DFT results

interstitial O in a non-crystalline In-Ga-Zn mixed oxide (In:Ga:Zn = 10:1:1 by moles of metal), at a site where it rests at charge 0 as a peroxide ion, with O bonded to Ga at 1.86 Å, In at 2.40 Å, and O bonded to Zn at 2.19 Å, In at 2.20 Å, In at 2.22 Å, Fermi level at the conduction band minimum, against ½O2 by HISS (remark: a learned potential made the glass; not checked against measurements, and a related check on crystals missed; a single hole may be bound too weakly; one site in one model) -> E^f (q = -1) -0.73 eV
amorphous Si2N2O with 1.7 NH2, 3.4 OH and 3.4 NH per nm², Cl atom (no bond to the surface; accepting 2 H bonds from N, accepting an H bond from O) of reacted HCl (split into Cl (with no bond to the surface) and H (on N)), adsorbed at an areal density of 0.85/nm² by HSE06 ΔSCF on r2SCAN+rVV10 geometries (remark: not checked against measurements; one small patch, and a learned potential made the glass; the surface is metastable, as it has a lower form; other products may be lower) -> Cl 2p3/2 core-level shift (CLS) from the line of Cl bound to H in gas-phase HCl -5.48 eV
amorphous InGaZnO4 of low density (5.53 g/cm³), In atom (neighbours O at 2.10, 2.11, 2.14 and 2.15 Å; H at 1.86 Å; nearest metal Zn at 3.03 Å; 1.86 Å from the defect) at interstitial H (charge -1; as H on metal; nearest metals In at 1.9 Å, In at 2.3 Å, Ga at 3.2 Å, In at 3.2 Å and In at 3.3 Å) by r²SCAN (remark: not checked against measurements; a learned potential made the glass; usually not the lowest form at this charge; without the cell's charged background, about 0.2 eV higher per unit of positive charge; with the core hole its sign may differ) -> initial-state In 1s core-level binding energy shift relative to the In average in the defect-free film -0.54 eV, defect-induced initial-state shift in the In 1s binding energy of the same atom -0.27 eV
HfO₂ (hafnia) [Pca2₁], native O interstitial (Oᵢ), charge +1, spin 1/2, about C1 symmetry, nucleus: O with 1 O at 1.32 Å and 3 Hf at 2.15 to 2.85 Å, part of the defect, 1.32 Å from the atom with the most spin by HSE (remark: this charge is never the stable one; the electron may be partly the host's own) -> Fermi contact hyperfine coupling a_iso of ¹⁷O -31.8 MHz, A_dip(¹⁷O) (A∥ = A_iso + 2A_dip) -64.9 MHz, e²qQ/h for ¹⁷O -14.5 MHz, asymmetry parameter η 0.64, site spin magnetisation (Voronoi-cell integration) 0.353 electrons, PAW-sphere s spin population of the atom 0.006 electrons
Ir(111), with a quarter layer of O in fcc hollows (2×2), surface Ir atom (bonded to 9 Ir, and to O of the adsorbate; 1.2 Å below the adsorbate-free surface's top heavy atom) beside reacted AlMe2(OiPr) (split into C4H10AlO (on Ir and O) and CH3 (on O)), coverage 0.98 per nm² by PBEsol ΔSCF on r2SCAN+rVV10 geometries (remark: its lab check passed, but had no case like this; other products may be lower) -> EB(Ir 4f7/2) (EF = 0, calibrated to one experimental line) 60.78 eV, ΔEB(Ir 4f7/2) relative to the substrate line -0.03 eV
bare InP(110), reaction Hf(NMe2)4 → Hf(NMe2)3* + NMe2* (dissociative adsorption), 1.47 nm² cell by rev-vdW-DF2//r2SCAN+rVV10 (remark: r2SCAN+rVV10 missed its lab check on barriers; a lower path may exist; the saddle may be that of another motion) -> barrier height referenced to the adsorbed state 0.95 eV, ΔETS with reactants at infinite separation as reference -0.70 eV, backward reaction barrier 0.03 eV, overall reaction barrier, maximum energy rise from any state to a subsequent state 0.95 eV
Hf₂Ga₃ [Fdd2], r2SCAN-optimized geometry with lattice parameters c < a < b by r²SCAN -> ballistic conductance per unit area across the (001) plane 0.501 ×10¹⁵ S/m², ballistic conductance per unit area across the (100) plane 0.354 ×10¹⁵ S/m², ballistic conductance per unit area across the (010) plane 0.334 ×10¹⁵ S/m², ballistic conductance per unit area across the (110) plane 0.349 ×10¹⁵ S/m², ballistic conductance per unit area across the (101) plane 0.465 ×10¹⁵ S/m², ballistic conductance per unit area across the (011) plane 0.480 ×10¹⁵ S/m²
Mo (molybdenum) [Im3̄m], B interstitial (Bᵢ), B₂H₆/H₂ atmosphere at 1 bar per gas, in the absence of compound formation by PBEsol on rescaled r2SCAN geometries (remark: the same calculation in r2SCAN missed its lab check on heats of solution) -> common logarithm of the equilibrium B-to-host atom ratio in solid solution at 100 °C -15.4, common logarithm of the equilibrium B-to-host atom ratio in solid solution at 400 °C -6.1
the reaction Ti(C6H6)2* → Ti(C6H6)* + C6H6* on Al-terminated γ-TiAl(110) by rev-vdW-DF2 (remark: the saddle is mainly another motion than the bond's breaking) -> length of the breaking Ti-C bond in the transition state 2.26 Å, imaginary frequency of the transition state (magnitude, rigid slab) 148 1/cm, net atomic Bader charges summed over the adsorbate in the transition state 0.26 e, ZPVE correction to the forward barrier height -0.01 eV
interstitial H near the interface of Si₃N₄ on the polar faces of Al₀.₂₅Ga₀.₇₅N, 5.8 Å into Al₀.₂₅Ga₀.₇₅N from interface 2, N face (0001̄) of Al₀.₂₅Ga₀.₇₅N against Si₃N₄, bonded to 1 N at charge +1 and to 3 Al at charge -1 by TASK (remark: one site in one model; one charge is only metastable; the H stays a proton, with its electrons on the stack's own atoms; the same calculation in HSE06 missed its lab check) -> defect transition level (+1/0) above EV of Al₀.₂₅Ga₀.₇₅N 4.29 eV
GaAs (gallium arsenide) [F4̄3m], PKA on the As sublattice, 144-atom simulation box at 0 K, 4 bonded Ga neighbours, impulse along [0.75 0.4 1] at 54° to the direction towards one of them, As atom 3.8 Å forward along the recoil axis and 1.3 Å off it by r2SCAN molecular dynamics (remark: not checked against measurements) -> stored energy of the relaxed damage for a recoil energy of 14.3 eV 2.65 eV, stored energy of the relaxed damage for a recoil energy of 15.7 eV 7.16 eV, stored energy of the relaxed damage for a recoil energy of 17.2 eV 7.10 eV
bare copper(111), reaction HfCp(OMe)3 → Hf(OMe)3* + C5H5* (HfCp(OMe)3 = (cyclopentadienyl)trimethoxohafnium), 0.88 nm² supercell by r2SCAN+rVV10 (remark: this method missed its lab check on barriers; crowded by its periodic images) -> surface reaction barrier starting from the adsorbed state 0.76 eV, ΔE‡ relative to the separated reactants -0.57 eV
the reaction SiCl2I* → SiClI* + Cl* on Si-terminated CoSi2(111) by RPBE//rev-vdW-DF2 (remark: not checked against measurements) -> ΔE_rxn (species adsorbed separately) 0.02 eV
hydroxylated monoclinic-phase ZrO₂ (001), bridging OH site density 7.5 per nm², reaction O-H* + Zr(NEtMe)4 → O-Zr(NEtMe)3* + HNEtMe (first ligand exchange), 1.07 nm² surface cell by ωB97M-V//r2SCAN+rVV10 (remark: r2SCAN+rVV10 missed its lab check on barriers; crowded by its periodic images) -> barrier height referenced to the adsorbed state 0.13 eV, ΔETS with reactants at infinite separation as reference -2.42 eV, Ea,rev (from adsorbed products) 0.37 eV
reaction Ru(Me-amd)2* → Ru(Me-amd)* + Me-amd* on Al-terminated RuAl(100), Me-amd: N,N'-dimethylacetamidinate by RPBE//rev-vdW-DF2 (remark: the saddle has no imaginary mode on a rigid slab; the saddle is mainly another motion than the bond's breaking) -> activation energy from the adsorbed reactant 0.92 eV
the gas-phase dissociation WSCl → WS + Cl by B2GP-PLYP-D3(BJ)//ωB97X-D3(BJ) (remark: not checked against measurements; a ground state's spin is unsure; spin-contaminated) -> BDE at 0 K 4.69 eV
the reaction SiF4* → SiF3* + F* on Ru/Si-terminated CsCl-type RuSi(110) by r2SCAN+rVV10//rev-vdW-DF2 (remark: the same calculation in rev-vdW-DF2 missed its lab check; DFT didn't follow the whole path) -> activation energy from the adsorbed reactant 0.93 eV, apparent activation energy relative to the gas-phase reactant 0.66 eV
atomic Co adsorbed on Co/Si-terminated CoSi(100) precovered with 12.8 Si per nm², 1.56 nm² cell by r2SCAN+rVV10//rev-vdW-DF2 (remark: the same calculation in rev-vdW-DF2 missed its lab check on clean surfaces; the surface itself rearranges; the layer rearranges into a higher form than its reference, and a lower one may exist; the slab's lower magnetic state isn't used) -> formation energy against Co(s) 0.02 eV
Ga(C₂H₃N₃)(H₂O)₅³⁺ (aq), octahedral, singlet, ligand bound by 1 ring N, protonated at ring N; ligand, in any protonation state: 1,2,3-triazole by B3LYP-D4/C-PCM with no outer waters -> O–H bond length of the H with the most positive partial charge 0.974 Å, zero-point energy 497.5 kJ/mol, coordination number of the Ga center 6
[TaO(OH)₃(H₂O)₂](aq) + C₆H₅NO₂ ⇌ [TaO(C₆H₄NO₂)(OH)₂(H₂O)](aq) + 2 H₂O, ligand, in any protonation state: picolinate by r2SCAN-D4/SMD//B3LYP-D4 with 12 explicit outer waters (remark: not checked against measurements, and ωB97M-V/SMD's mean absolute error on binding constants is 1.8 log units) -> log Keq at 25 °C 4.3
amorphous indium zinc oxide with an atomic In:Zn ratio of 5:1, O atom (bonded to 3 In; 2.98 Å from the defect) at interstitial H (charge +1; as a hydroxyl; nearest metals In at 2.5 Å, In at 2.7 Å, In at 2.8 Å, In at 2.8 Å and In at 2.9 Å) by r²SCAN (remark: not checked against measurements; a learned potential made the glass; without the cell's charged background, about 0.2 eV higher per unit of positive charge; with the core hole its sign may differ) -> initial-state O 1s core-level binding energy shift relative to the O average in the defect-free film -0.41 eV, defect-induced initial-state shift in the O 1s binding energy of the same atom -0.17 eV
single Li atom on free-standing monolayer 1H-MoS₂ with a V_MoS6 vacancy complex (one Mo and its six S neighbours missing) by rev-vdW-DF2 on r2SCAN+rVV10 geometries (remark: not checked against measurements; the empty opening is metastable; leaving the opening costs more) -> energy barrier for passing through the monolayer from the landing site 0.06 eV
aqueous cleavage of the Si-O bond of Si(CH3)-O at a corner of the cage Si4O6, whose other corners bear H (a cluster model of a low-k organosilicate) by H3PO4, 1 M etchant, 3 more waters treated explicitly, associative channel by r2SCAN-D4/SMD//B3LYP-D4 (remark: this method missed its lab check) -> G_rel of the reactant complex (RC) at 25 °C, with the infinitely separated reactants set to zero 27.4 kJ/mol, ΔG of the adduct intermediate with respect to the separate reactants at 25 °C 60.6 kJ/mol, ΔG_TS2 (Si-O breaking + 2 H transfers, T = 25 °C, relative to the free reactants) 62.4 kJ/mol, free energy of the product complex with respect to the isolated reactants at 25 °C -56.7 kJ/mol
interstitial molecular O₂ in amorphous gallium zinc oxide (Ga:Zn = 1:5) by HSE (remark: a learned potential made the glass; not checked against measurements, and a related check on crystals missed) -> standard deviation over sites beside voids of the effective correlation energy U 0.26 eV
amorphous Al₂O₃ surface at a coverage of 7.2 F atoms per nm², intact adsorbed EtSH, adsorbed at an areal density of 0.90/nm² by r2SCAN on r2SCAN+rVV10 geometries (remark: one small patch, and a learned potential made the glass; the surface is metastable, as it has a lower form; a bond of the surface opens) -> E_vac(with adsorbate) − E_vac(without adsorbate) -0.84 eV
the fourth transition state in the aqueous cleavage of the Y-O bond of Y(OH)F(H2O)-OY(OH)2(H2O) (a cluster model of Y2O3) by H3PO4, 3 further explicit waters, etchant at 1 mol/L, a path on which the metal first binds the new group; at this point: Y-O breaks by B3LYP-D4/C-PCM (remark: the vibrations don't confirm a saddle) -> interatomic distance r(Y-O) for the bond to the departing group 3.374 Å, magnitude of the imaginary frequency ν‡ 19 1/cm
the gas-phase reaction [BaH2]2 → 2 BaH2 by ωB97M-V//PBE0-D3(BJ) (remark: not checked against measurements) -> ΔH_diss(298 K) 228.1 kJ/mol, reaction Gibbs free energy at 298 K and 1 bar 174 kJ/mol, reaction Gibbs free energy at 500 K and 1 bar 137 kJ/mol, reaction Gibbs free energy at 700 K and 1 bar 100 kJ/mol
the Σ3 (22-1)/(001)[1-10] asymmetric tilt grain boundary in diamond-cubic Si by r²SCAN (remark: not checked against measurements) -> separation energy 2.59 J/m2
gas-phase reaction Hf(SH)4 → Hf(SH)3 + SH by a collision-limit estimate on ωB97M-V//PBE0-D3(BJ) (remark: not checked against measurements) -> upper-limit estimate of log10(k∞ / s⁻¹) at T = 200 °C -25.2, upper-limit estimate of log10(k∞ / s⁻¹) at T = 300 °C -17.5, upper-limit estimate of log10(k∞ / s⁻¹) at T = 400 °C -12.2
vacancy-compensated Zn-doped wurtzite GaN (Zn on 12.5% of cation sites, vacancies on 4.17% of N sites), fully relaxed, single Ga₄₂Zn₆N₄₆ SQS, single domain by r2SCAN+rVV10 (remark: this method missed its lab check) -> piezoelectric modulus d33 3.2 pm/V, piezoelectric modulus d31 -1.7 pm/V, piezoelectric modulus d15 -3.9 pm/V, piezoelectric strain coefficient d33,f of a laterally clamped film, along c 2.30 pm/V
C + Al system (two neutral atoms in free space), lowest electronic state found, interaction energy divided by the bare nuclear Coulomb repulsion by scalar-relativistic r2SCAN (remark: not checked against measurements) -> V(r)/[Z₁Z₂e²/(4πε₀r)] at a separation of 0.7 Å 0.0507, V(r)/[Z₁Z₂e²/(4πε₀r)] at a separation of 0.8 Å 0.0375, V(r)/[Z₁Z₂e²/(4πε₀r)] at a separation of 0.9 Å 0.0280, V(r)/[Z₁Z₂e²/(4πε₀r)] at a separation of 1 Å 0.0206, V(r)/[Z₁Z₂e²/(4πε₀r)] at a separation of 1.1 Å 0.0144, V(r)/[Z₁Z₂e²/(4πε₀r)] at a separation of 1.2 Å 0.00942
O-vacancy defect in a-In-Ga-Zn-O of metal composition In:Ga:Zn = 1:1:4 (atomic), 156-atom model no. 3 by DD-PBE0 + transition-state theory with r2SCAN prefactors (remark: a learned potential made the glass; not checked against measurements; the highest saddle's energy is only estimated) -> Ea of defect diffusion in charge state +2, 100–400 °C 1.43 eV, log D0 (base 10, D0 in cm²/s) from the Arrhenius relation D = D0 exp(-Ea/kT), q = +2, 100 to 400 °C -1.6